## NaTl-type LiZn in Fd-3m
DFT-PBEsol results
density of states within about 0.2 eV of the Fermi energy: 0.301 states/eV per atom
Fermi-surface average of vF: 10.20 10⁵ m/s

## copper (Cu) in No. 225, 2.5 GPa
DFT-PBEsol results
density of states within about 0.2 eV of the Fermi energy: 0.293 states/eV per atom
Fermi-surface average of vF: 11.03 10⁵ m/s
melting temperature: 1491 K
measured: Cu (Fm-3m) at ambient pressure: melting point = 1083 °C (annealed)

## tetragonal dimolybdenum nitride
DFT (LDA) results
density of states within about 0.2 eV of the Fermi energy: 0.675 states/eV per atom

## CuCoHf2 in No. 123
DFT-r2SCAN results
density of states within about 0.2 eV of the Fermi energy: 0.818 states/eV per atom
Fermi-surface average of vF: 3.561 10⁵ m/s